Simulation summary

We ran DFT-r2SCAN on Mo₅W₂ (I4/mmm, #139) and found that its cell length a is 3.156 Å and its unit-cell edge length c is 22.09 Å.